Simulation summary

| Formula | Symmetry | Theory | Remark | Result |
|---|---|---|---|---|
| AuScSe$_3$Sr | P2$_1$/m, No. 11 | r²SCAN + SOC | The undoped crystal's own electrons and holes change the coefficient by 10 μV/K or more up to 10¹⁹ per cm³ at 300 K, up to 10²⁰ at 600 K and up to 10²⁰ at 900 K, and the second set's often at heavier doping and lower temperature too. Those values, of which some even have their sign reversed, hang on the gap, and on giving electrons and holes the same relaxation time. r2SCAN usually makes a gap too narrow. HSE06 gives these bands a gap of 0.50 eV | thermopower S at 300 K (undoped, direction of third-highest electrical conductivity) -10 uV/K; thermopower S at 600 K (undoped, direction of third-highest electrical conductivity) 23 uV/K; thermopower S at 900 K (undoped, direction of third-highest electrical conductivity) 8 uV/K |
| ordered PtTe$_{0.5}$Se$_{1.5}$ | C2/m, No. 12 | r²SCAN + SOC | The undoped crystal's own electrons and holes change the coefficient by 10 μV/K or more up to 10²⁰ per cm³ at 300 K, up to 10²⁰ at 600 K and up to 10²¹ at 900 K, and the second set's often at heavier doping and lower temperature too. Those values, of which some even have their sign reversed, hang on the gap, and on giving electrons and holes the same relaxation time. r2SCAN usually makes a gap too narrow. HSE06 gives these bands a gap of 0.30 eV | thermopower S at 300 K (undoped, direction of third-highest electrical conductivity) 107 uV/K; thermopower S at 600 K (undoped, direction of third-highest electrical conductivity) -26 uV/K; thermopower S at 900 K (undoped, direction of third-highest electrical conductivity) -79 uV/K |
| Sr2Ca2Bi2O | I4/mmm | HSE06 + SOC | - | a-axis Seebeck coefficient α$_a$ (undoped, T = 600 K) -43 uV/K; a-axis Seebeck coefficient α$_a$ (undoped, T = 900 K) -31 uV/K; S$_c$ (undoped, 600 K) -42 uV/K; S$_c$ (undoped, 900 K) 49 uV/K |
| half-Heusler AuErSn | F$\bar{4}$3m, No. 216 | r²SCAN + SOC | The undoped crystal's own electrons and holes change the coefficient by 10 μV/K or more up to 10²⁰ per cm³ at 300 K, up to 10²⁰ at 600 K and up to 10²⁰ at 900 K, and the second set's often at heavier doping and lower temperature too. Those values, of which some even have their sign reversed, hang on the overlap, and on giving electrons and holes the same relaxation time. r2SCAN can close a real gap. In the DFT code and without spin-orbit coupling, HSE06 gives these bands a gap of 0.20 eV | 300 K thermoelectric power (TEP) without doping -37 uV/K; 600 K thermoelectric power (TEP) without doping -40 uV/K; 900 K thermoelectric power (TEP) without doping -42 uV/K |